Relaxed structures from a DFT study of Ir on Ga's site in GaP (F-43m)

They can include metastable forms and reference structures, such as a clean host or a free molecule. Learned potentials proposed many of the starting structures, and made any amorphous part.

A periodic cell (Ga127IrP128, charge -1, net moment 3 μB), relaxed in r2SCAN:
256
Lattice="-10.9039 10.9039 10.9039 10.9039 -10.9039 10.9039 10.9039 10.9039 -10.9039" pbc="T T T"
Ga 10.924 8.196 -8.196
Ga 8.195 10.925 -8.196
P 6.817 6.819 -6.818
P 12.267 6.813 -6.814
P 9.542 9.543 -6.826
P 6.812 12.269 -6.813
Ga 5.455 5.456 -5.456
Ga 10.907 5.453 -5.453
Ga 8.184 8.186 -5.462
Ga 5.452 10.909 -5.453
P 6.816 4.091 -4.09
P 12.266 4.087 -4.086
P 4.09 6.817 -4.091
P 9.54 6.817 -4.092
P 6.815 9.542 -4.092
P 4.086 12.268 -4.086
Ga 5.449 2.729 -2.728
Ga 10.904 2.725 -2.724
Ga 16.365 2.718 -2.718
Ga 2.728 5.45 -2.729
Ga 13.632 5.449 -2.724
Ga 8.179 5.455 -2.728
Ga 5.453 8.179 -2.728
Ga 10.905 8.179 -2.729
Ga 2.724 10.905 -2.724
Ga 8.178 10.906 -2.73
Ga 5.448 13.633 -2.724
Ga 2.717 16.366 -2.718
P 6.81 1.363 -1.362
P 12.267 1.362 -1.361
P 17.729 1.36 -1.361
P 4.089 4.09 -1.364
P 9.539 4.089 -1.362
P 14.995 4.087 -1.362
P 1.362 6.811 -1.363
P 6.816 6.817 -1.363
P 12.266 6.815 -1.363
P 4.088 9.54 -1.363
P 9.541 9.542 -1.364
P 1.361 12.269 -1.361
P 6.814 12.267 -1.363
P 4.086 14.996 -1.362
P 1.359 17.73 -1.36
P 1.327 1.328 -1.328
Ir -0.002 0 0
Ga 5.439 0 0.001
Ga 10.903 0 0.001
Ga 16.367 0 0
Ga 2.706 2.707 -0.022
Ga 8.173 2.725 -0.001
Ga 13.633 2.726 0.002
Ga -0.001 5.44 0
Ga 5.45 5.451 -0.004
Ga 10.903 5.452 0.001
Ga 2.724 8.174 -0.001
Ga 8.178 8.179 0
Ga -0.001 10.904 0.001
Ga 5.451 10.904 0
Ga 2.724 13.633 0.003
Ga -0.001 16.368 0
P 1.326 -1.328 1.328
P -1.33 1.328 1.328
P 6.81 -1.363 1.364
P 12.267 -1.362 1.363
P 17.729 -1.36 1.361
P 4.076 1.36 1.361
P 9.538 1.362 1.363
P 14.995 1.363 1.363
P 1.359 4.078 1.36
P 6.811 4.087 1.363
P 12.266 4.089 1.364
P -1.364 6.811 1.363
P 4.086 6.812 1.363
P 9.54 6.815 1.364
P 1.361 9.539 1.363
P 6.814 9.541 1.364
P -1.363 12.269 1.363
P 4.088 12.267 1.364
P 1.362 14.996 1.363
P -1.362 17.73 1.36
Ga 5.448 -2.729 2.729
Ga 10.903 -2.724 2.725
Ga 16.365 -2.718 2.719
Ga 2.706 -0.022 2.708
Ga 8.173 -0.002 2.726
Ga 13.632 0.002 2.726
Ga -0.023 2.708 2.708
Ga 5.44 2.718 2.719
Ga 10.902 2.725 2.726
Ga 16.357 2.73 2.729
Ga -2.73 5.45 2.729
Ga 2.717 5.441 2.718
Ga 8.174 5.449 2.725
Ga 13.627 5.455 2.729
Ga -0.003 8.174 2.726
Ga 5.449 8.175 2.725
Ga 10.901 8.179 2.73
Ga -2.725 10.905 2.725
Ga 2.724 10.903 2.725
Ga 8.178 10.902 2.73
Ga 0.001 13.633 2.726
Ga 5.454 13.628 2.729
Ga -2.719 16.366 2.719
Ga 2.728 16.358 2.73
P 6.816 -4.091 4.091
P 12.266 -4.086 4.087
P 4.089 -1.365 4.091
P 9.539 -1.363 4.09
P 14.994 -1.362 4.088
P 1.359 1.36 4.078
P 6.81 1.362 4.088
P 12.266 1.364 4.09
P -1.366 4.09 4.09
P 4.085 4.086 4.086
P 9.539 4.087 4.088
P 14.99 4.091 4.091
P -4.092 6.817 4.091
P 1.362 6.812 4.088
P 6.812 6.813 4.088
P 12.265 6.817 4.093
P -1.364 9.54 4.09
P 4.087 9.54 4.087
P 9.54 9.541 4.093
P -4.087 12.268 4.088
P 1.363 12.267 4.09
P 6.816 12.266 4.092
P -1.363 14.996 4.088
P 4.09 14.991 4.091
Ga 2.727 -2.729 5.45
Ga -0.002 0 5.44
Ga -2.73 2.729 5.449
Ga 2.717 2.718 5.442
Ga 5.447 5.448 5.449
Ga 2.724 8.175 5.45
Ga 5.455 -5.456 5.456
Ga 10.907 -5.453 5.453
Ga 8.178 -2.729 5.455
Ga 13.632 -2.724 5.45
Ga 5.449 -0.004 5.451
Ga 10.903 0 5.453
Ga 8.173 2.724 5.45
Ga 13.627 2.729 5.455
Ga -5.457 5.456 5.456
Ga -0.005 5.451 5.451
Ga 10.899 5.453 5.454
Ga -2.73 8.18 5.455
Ga 8.174 8.175 5.455
Ga -5.453 10.909 5.453
Ga -0.001 10.904 5.453
Ga 5.452 10.899 5.453
Ga -2.725 13.633 5.451
Ga 2.728 13.628 5.455
P 6.817 -6.818 6.818
P 12.267 -6.813 6.813
P 4.09 -4.091 6.817
P 9.541 -4.092 6.817
P 1.362 -1.363 6.811
P 6.816 -1.364 6.817
P 12.266 -1.363 6.816
P -1.364 1.363 6.811
P 4.086 1.362 6.812
P 9.539 1.364 6.816
P -4.092 4.091 6.817
P 1.361 4.087 6.812
P 6.812 4.087 6.814
P 12.265 4.092 6.817
P -6.819 6.818 6.818
P -1.364 6.817 6.817
P 4.086 6.813 6.814
P 9.538 6.814 6.814
P -4.093 9.542 6.817
P 1.363 9.54 6.815
P 6.813 9.539 6.814
P -6.814 12.269 6.814
P -1.364 12.267 6.816
P 4.091 12.266 6.817
Ga 10.924 -8.196 8.196
Ga 8.185 -5.462 8.186
Ga 5.453 -2.729 8.18
Ga 10.905 -2.729 8.18
Ga 2.724 -0.002 8.174
Ga 8.178 -0.001 8.18
Ga -0.003 2.725 8.174
Ga 5.448 2.724 8.176
Ga 10.901 2.73 8.18
Ga 2.723 5.449 8.176
Ga -2.73 5.455 8.18
Ga 8.174 5.454 8.176
Ga -5.463 8.186 8.186
Ga -0.002 8.179 8.18
Ga 5.453 8.175 8.175
Ga 10.882 8.196 8.197
Ga -8.197 10.925 8.196
Ga -2.731 10.906 8.18
Ga 2.729 10.902 8.18
Ga 8.195 10.883 8.196
P 9.543 -6.826 9.543
P 6.816 -4.092 9.542
P 4.088 -1.363 9.541
P 9.541 -1.364 9.542
P 1.361 1.363 9.539
P 6.814 1.364 9.542
P -1.364 4.089 9.54
P 4.086 4.087 9.541
P 9.54 4.093 9.542
P -4.093 6.817 9.542
P 1.363 6.816 9.541
P 6.812 6.813 9.54
P -6.827 9.543 9.544
P -1.366 9.542 9.543
P 4.092 9.541 9.541
P 9.575 9.576 9.576
Ga 8.195 -8.196 10.925
Ga 5.452 -5.453 10.908
Ga 2.724 -2.724 10.905
Ga 8.178 -2.73 10.906
Ga -0.001 0 10.904
Ga 5.451 0 10.905
Ga -2.726 2.725 10.905
Ga 2.724 2.725 10.903
Ga 8.178 2.73 10.903
Ga -5.454 5.453 10.908
Ga -0.001 5.452 10.904
Ga 5.452 5.453 10.901
Ga -8.197 8.196 10.926
Ga -2.731 8.179 10.906
Ga 2.729 8.18 10.903
Ga 8.195 8.196 10.883
P 6.813 -6.813 12.268
P 4.086 -4.086 12.268
P 1.361 -1.362 12.269
P 6.814 -1.363 12.267
P -1.363 1.362 12.268
P 4.088 1.364 12.268
P -4.088 4.087 12.268
P 1.362 4.09 12.268
P 6.816 4.092 12.267
P -6.815 6.813 12.269
P -1.365 6.815 12.267
P 4.091 6.817 12.267
Ga 5.448 -2.724 13.633
Ga 2.724 0.002 13.634
Ga 0.001 2.725 13.634
Ga 5.454 2.729 13.629
Ga -2.725 5.45 13.633
Ga 2.728 5.455 13.629
P 4.087 -1.362 14.996
P 1.362 1.363 14.997
P -1.363 4.087 14.996
P 4.09 4.091 14.992
Ga 2.718 -2.718 16.366
Ga -0.001 0 16.368
Ga -2.719 2.718 16.366
Ga 2.728 2.729 16.359
P 1.36 -1.36 17.73
P -1.361 1.36 17.73
